Calculated properties

We ran r²SCAN+rVV10 on C14H15N3O in P2_1 and found that its elastic constant (C11) is 31.0 GPa, its elastic constant (C12) is 9.9 GPa, its elastic constant (C13) is 8.4 GPa, its elastic constant (C22) is 16.9 GPa, its elastic constant (C23) is 8.7 GPa and its elastic constant (C33) is 21.8 GPa.
We ran r²SCAN on NiRuAl2 in P4/mmm and found that its elastic constant (C11) is 371 GPa, its elastic constant (C12) is 101 GPa, its elastic constant (C13) is 131 GPa, its elastic constant (C33) is 348 GPa, its elastic constant (C44) is 142 GPa and its elastic constant (C66) is 119 GPa.
When Sc4N3 in R-3m is calculated with r²SCAN, the elastic constant (C11) is 335 GPa, the elastic constant (C12) is 80.0 GPa, the elastic constant (C13) is 51.4 GPa, the elastic constant (C33) is 268 GPa, the elastic constant (C44) is 52.8 GPa and the elastic constant (C14) is 12.0 GPa.
We ran r²SCAN+U on BiCrO3 in R3c and found that its elastic constant (C11) is 269 GPa, its elastic constant (C12) is 130 GPa, its elastic constant (C13) is 77.4 GPa, its elastic constant (C33) is 180 GPa, its elastic constant (C44) is 87.5 GPa and its elastic constant (C14) is -1.4 GPa.
We ran r²SCAN+U on BaCoF5 in C2/m and found that its elastic constant (C11) is 86.9 GPa, its elastic constant (C12) is 21.6 GPa, its elastic constant (C13) is 32.3 GPa, its elastic constant (C22) is 154 GPa, its elastic constant (C23) is 56.8 GPa and its elastic constant (C33) is 118 GPa.
We ran r²SCAN on Y4PtSe2S in P2/m and found that its elastic constant (C11) is 124 GPa, its elastic constant (C12) is 44.4 GPa, its elastic constant (C13) is 50.2 GPa, its elastic constant (C22) is 138 GPa, its elastic constant (C23) is 55.1 GPa and its elastic constant (C33) is 117 GPa.
When Hf2AuGa2 in P4/mbm is calculated with r²SCAN, the elastic constant (C11) is 258 GPa, the elastic constant (C12) is 94.3 GPa, the elastic constant (C13) is 94.9 GPa, the elastic constant (C33) is 214 GPa, the elastic constant (C44) is 109 GPa and the elastic constant (C66) is 95.3 GPa.
We ran r²SCAN+U on CuNi2Ti3(PO4)6 in P1 and found that its elastic constant (C45) is 5.5 GPa, its elastic constant (C46) is -7.3 GPa and its elastic constant (C56) is 5.9 GPa.